1. TiTaCS2 (space group Pnma): r²SCAN transport spin polarization (negative if minority spins dominate) 0.00 %, smallest principal plasma frequency 0.71 eV, maximum plasma frequency over all directions 4.80 eV, ρλ product 21.2 10⁻¹⁶ Ω m², ρλ along the best axis 13.4 10⁻¹⁶ Ω m², ρλ along the worst axis 539.5 10⁻¹⁶ Ω m²
2. Er15Ga2Si14 (space group Pmma): r2SCAN+rVV10 transport spin polarization (negative if minority spins dominate) 0.00 %, √⟨v_F²⟩ 4.57 10⁵ m/s, ρλ product 20.4 10⁻¹⁶ Ω m², ρλ along the best axis 8.3 10⁻¹⁶ Ω m², ħω_p (max) 5.36 eV
3. CoGaSn (space group F-43m): r²SCAN transport spin polarization (negative if minority spins dominate) 0.00 %, smallest principal plasma frequency 6.42 eV, maximum plasma frequency over all directions 6.42 eV, ρλ product 7.9 10⁻¹⁶ Ω m², ρλ along the best axis 7.9 10⁻¹⁶ Ω m², ρλ along the worst axis 7.9 10⁻¹⁶ Ω m²
4. Cu3In (space group Pm-3m): r2SCAN+rVV10 transport spin polarization (negative if minority spins dominate) 0.00 %, √⟨v_F²⟩ 12.61 10⁵ m/s, smallest principal plasma frequency 9.17 eV, ρλ product 7.5 10⁻¹⁶ Ω m², ρλ along the best axis 7.5 10⁻¹⁶ Ω m², ρλ along the worst axis 7.5 10⁻¹⁶ Ω m²
5. LiMo2O6 (space group R3): r2SCAN+rVV10 transport spin polarization (negative if minority spins dominate) 0.00 %, √⟨v_F²⟩ 5.89 10⁵ m/s, smallest principal plasma frequency 3.93 eV, ρλ product 17.5 10⁻¹⁶ Ω m², ρλ along the best axis 15.8 10⁻¹⁶ Ω m², ρλ along the worst axis 18.5 10⁻¹⁶ Ω m²
6. Sc13Ni4Ga3 (space group P42/nmc): r²SCAN transport spin polarization (negative if minority spins dominate) 0.00 %
7. Zn3Al (space group R-3m): r²SCAN transport spin polarization (negative if minority spins dominate) 0.00 %, smallest principal plasma frequency 9.85 eV, maximum plasma frequency over all directions 10.28 eV, ρλ product 7.3 10⁻¹⁶ Ω m², ρλ along the best axis 7.2 10⁻¹⁶ Ω m², ρλ along the worst axis 7.4 10⁻¹⁶ Ω m²
8. LiZr4S7 (space group R3m): r2SCAN+rVV10 transport spin polarization (negative if minority spins dominate) 0.00 %, √⟨v_F²⟩ 5.61 10⁵ m/s, smallest principal plasma frequency 0.06 eV, ρλ product 28.5 10⁻¹⁶ Ω m², ρλ along the best axis 19.0 10⁻¹⁶ Ω m², plasma frequency for light polarized along a 3.90 eV